First-principles data

tetragonal KN3 [I4/mcm], -2% uniaxial strain along [100]
functional: PET-OMAD-S (machine-learned potential)
strain-induced change in total energy: 0.787 meV/atom
uniaxial normal stress (compression negative): -0.782 GPa

Al4P2AsSb [Amm2], -0.75% biaxial strain in the (001) plane
functional: GFN1-xTB (tight binding)
strain-induced change in total energy: 0.734 meV/atom
mean in-plane stress σ∥ (positive = tensile): -0.697 GPa

Ca4AsSbO [I4mm], +0.8% isotropic strain within the (100) plane
functional: DFT-LDA
strain-induced change in total energy: 1.149 meV/atom
mean in-plane stress σ∥ (positive = tensile): 0.983 GPa

α-PbO2-type GeO2 [Pbcn], sheared by +5.4% between the [001] and [010] axes
functional: rigid-ion Morse (force field)
strain-induced change in total energy: 10.37 meV/atom
shear component of the stress tensor: 6.442 GPa

B5N3PAs [Imm2], sheared by +1.5% between the [001] and [100] axes
functional: PET-OMAD-S (machine-learned potential)
strain-induced change in total energy: 1.251 meV/atom
shear component of the stress tensor: 3.235 GPa

Rb2In2PbSn [P4mm], sheared by +3.6% between the [001] and [110] axes
functional: HSE
strain-induced change in total energy: 1.032 meV/atom
shear component of the stress tensor: 0.254 GPa

W3MoS5Se3 [P3m1], uniaxial [11-20] strain of +1.6%
functional: CHGNet 0.3.0+D3(BJ) (machine-learned potential)
strain-induced change in total energy: 1.425 meV/atom
uniaxial normal stress (compression negative): 1.609 GPa

KPtO6I [P312], +1.5% isotropic strain within the (11-20) plane
functional: MACE-MPA-0+D3(BJ) (machine-learned potential)
strain-induced change in total energy: 2.004 meV/atom
mean in-plane stress σ∥ (positive = tensile): 1.346 GPa

3R-MoTe2 [R3m], +1.5% biaxial strain in the (0001) plane
functional: DFT-LDA
strain-induced change in total energy: 5.063 meV/atom
mean in-plane stress σ∥ (positive = tensile): 2.251 GPa

In3AlP3As [Amm2], -2.4% isotropic strain within the (010) plane
functional: CHGNet 0.3.0 (machine-learned potential)
strain-induced change in total energy: 3.467 meV/atom
mean in-plane stress σ∥ (positive = tensile): -0.993 GPa

Cs2Pd2PtSe4 [Fmmm], +1.5% isotropic strain within the (010) plane
functional: r²SCAN
strain-induced change in total energy: 1.266 meV/atom
mean in-plane stress σ∥ (positive = tensile): 0.449 GPa

AgBiF4 [I41/amd], +2.4% biaxial strain in the (001) plane
functional: PET-MAD-S 1.6 (machine-learned potential)
strain-induced change in total energy: 6.680 meV/atom
mean in-plane stress σ∥ (positive = tensile): 2.886 GPa

Si7C [Pmm2], uniaxially strained by -2.4% along [100], zero transverse strain
functional: MEAM (force field)
strain-induced change in total energy: 6.322 meV/atom
uniaxial normal stress (compression negative): -4.830 GPa

In3Al2P3As2 [Imm2], -1% biaxial strain in the (001) plane
functional: r²SCAN
strain-induced change in total energy: 1.609 meV/atom
mean in-plane stress σ∥ (positive = tensile): -1.062 GPa

Li3Tl2Br5 [C2/m], -0.5% isotropic strain within the (001) plane
functional: GGA-PBEsol
strain-induced change in total energy: 0.162 meV/atom
mean in-plane stress σ∥ (positive = tensile): -0.197 GPa

GaO [Immm], +4.5% biaxial (001) strain at constant perpendicular cell length
functional: GFN1-xTB (tight binding)
remark: doubtful: it relaxed to a cell whose proportions differ from the given one's by over 8%
strain-induced change in total energy: 31.79 meV/atom
mean in-plane stress σ∥ (positive = tensile): 7.173 GPa